DFT results

Ga₄Al₂PAs₅ in R3, No. 146, Sb atom occupying a P lattice site (Sb_P), 1/4 substitution
functional: DFT-HSE06
remark: doubtful: it includes the strain energy of another functional's geometry
ΔE_sub: 0.72 eV

Sr₅Bi₃ in P6₃/mcm, No. 193, K atom occupying a Sr lattice site (K_Sr) (14-fold site), 1/20 substitution
functional: DFT-r2SCAN
remark: doubtful: a missing or small moment may come from starting with too little spin, or none
ΔE_sub: 0.57 eV

tellurium (Te) in P3₁21, No. 152, substitutional In (In_Te), 1/27 substitution
functional: r²SCAN+D3(BJ)+SOC
remark: doubtful: it includes the strain energy of another functional's geometry
ΔE_sub: -0.12 eV

Sc₅S₆ in C2/m, No. 12, Y atom occupying a Sc lattice site (Y_Sc) (site 3 of 3), 1/15 substitution
functional: r²SCAN+rVV10
ΔE_sub: -0.18 eV

ZrTiGe₂O₈ in P2, No. 3, Pd atom occupying a Ge lattice site (Pd_Ge) (site 1 of 2), 1/4 substitution
functional: r²SCAN+D3(BJ)-ATM
ΔE_sub: 4.45 eV

CuInGe₂O₆ in R3, No. 146, Pb atom occupying a Cu lattice site (Pb_Cu), 1/4 substitution
functional: BLYP
remark: doubtful: it includes the strain energy of another functional's geometry
ΔE_sub: -0.38 eV

Cd₇ZnS₅Se₃ in P3m1, No. 156, P atom occupying a Se lattice site (P_Se) (site 1 of 3), 1/9 substitution
functional: DFT-HSE06
remark: doubtful: it includes the strain energy of another functional's geometry
ΔE_sub: 2.51 eV

Pb3HfZr2O9 in P3m1, Bi substituting for Pb (site 3 of 3), 1 in 9
functional: DFT-HSE06
remark: doubtful: it includes the strain energy of another functional's geometry
ΔE_sub: 2.50 eV